DFT results

Compound & Space group & System & measured & Theory & Remark & Result \\
\hline
tetragonal Fe2AsI & P4mm, No. 99 & isolated sheet, 1 layer & - & DFT (LDA) & - & net magnetization 1.36 μB per atom \\
CuPt-ordered Ga2PAs & R3m, No. 160 & (11-20) surface, 4.0 Å film & bulk GaP0.5As0.5 (alloy, F-43m): band gap 2.05 eV & revPBE & - & calculated bandgap energy 1.79 eV \\
trigonal Zn3SeTe2 & P3m1, No. 156 & (11-20) surface, 4.2 Å film & - & DFT-PBEsol & - & γ_surf 0.27 J/m^2 \\
δ-Al3Ni2 & - & silicon replacing aluminum (Si_Al) (6-fold site), 1 in 18 & - & DFT-PBE & - & lattice parameter a 4.015 Å; unit cell dimension c 4.933 Å; average of the 6 shortest interatomic distances from the doping site 2.372 Å; lattice volume change on a per-atom basis -0.738 % \\
ZnNi2O4 & Fd-3m & - & - & DFT-PBE & - & density ρ 5.772 g/cc; mean nearest-neighbour (NN) spacing 1.968 Å; lattice parameter a 8.281 Å; average distance d_avg from Zn to the 4 nearest atoms 1.988 Å \\
CdI2-type hafnium(IV) sulfide & - & isolated sheet, 2 layers & - & r²SCAN+D3(BJ) & - & cleaving energy 0.35 J/m^2 \\
cubic Li3Pb & Fm-3m, No. 225 & bismuth replacing lead (Bi_Pb), 1 in 8 & - & DFT-PBEsol & doubtful & substitutional energy -0.75 eV \\
tetragonal Ti2PtAu & P4/mmm, No. 123 & (1 1 0) surface, 8.0 Å film & - & WC & - & work function 3.78 eV \\
MnReNi4In2 & P4/mmm & - & - & DFT-PBE & - & net magnetization 0.59 μB per atom \\
wurtzite magnesium telluride & - & (10-10) surface, 8.0 Å film & - & DFT-PBE & - & γ_surf 0.28 J/m^2 \\
CoCu2 & P-3m1 & - & - & WC & - & average DOS within approximately ±0.2 eV of the Fermi level 0.788 states/eV per atom; Fermi velocity averaged over the Fermi surface 3.956 10⁵ m/s; spin polarization ratio near the Fermi energy -56.38 %; maximum site-projected spin moment 1.614 μB \\
rhombohedral scandium orthoaluminate & R3c, No. 161 & (11-20) surface, 10.2 Å film & - & DFT (LDA) & - & E_vac − E_CBM 3.25 eV \\
rhombohedral thallium arsenic selenide & R3m, No. 160 & neutral arsenic antisite on the thallium site (As_Tl), 28-atom cell & undoped Tl3AsSe3 (R3m): band gap 1.3 eV & DFT (LDA) & - & calculated maximum gap around the Fermi energy 0.284 eV; calculated highest occupied to lowest unoccupied eigenvalue gap 0.096 eV \\
trigonal Pb3SSeTe & P3m1, No. 156 & (11-20) surface, 6.6 Å film & - & DFT-PBE & - & E_vac − E_CBM 3.93 eV \\
rhombohedral MgZnSe2 & R3m, No. 160 & (11-20) surface, 8.3 Å film & - & DFT (LDA) & - & E_vac − E_CBM 4.01 eV \\
SnPtS4 & P-3m1 & - & - & DFT-PBE & - & calculated maximum gap around the Fermi energy 0.545 eV; calculated highest occupied to lowest unoccupied eigenvalue gap 0.545 eV \\